Computed values

With r²SCAN, we obtain for K2NiF4-type C2S a mass per unit volume of 3.87 g cm⁻³, a formation energy ΔEcp relative to the most competing phases of 157 meV atom⁻¹ and a cohesion energy of 6.04 eV per atom. Experiment gives Ca2SiO4 (belite) a density of 3.28 g/cm³.
Calculations on stibioclaudetite (SbAsO3) (P21/c) with QSGW with the vertex yield a vertex-corrected QSGW band gap of 5.70 eV and an Eg^dir (QSGW + vertex) of 5.83 eV.
Calculations on ZrCaGeO5 (P-1) with HSE yield a computed energy band gap of 5.6 eV.
With r²SCAN, we obtain for TaLaSi (P4/nmm) a largest atom-resolved magnetic moment of 0.10 Bohr magnetons, a spontaneous magnetization of 0.00 T, a modulus of the electron spin polarization P(EF) of 0.00 % and an energy gain of the FM state over the most stable alternative spin configuration of -10 meV per magnetic atom.
Calculations on CaPd4Al8 (I4/mmm) with r²SCAN+rVV10 yield a bulk modulus B of 127 GPa.
Calculations on Ho2TeSe2 (Immm) with r²SCAN+rVV10 (remark: 4f moments left out) yield a magnetization M of 0.0 μB per atom.
With r²SCAN+U, we obtain for Mo7Nb8BiO32 (Fmmm) a magnetization M of 0.1 μB per atom.
Calculations on CaCd2O3 (P-3m1) with r²SCAN yield a volume per atom of 13 Å³/atom.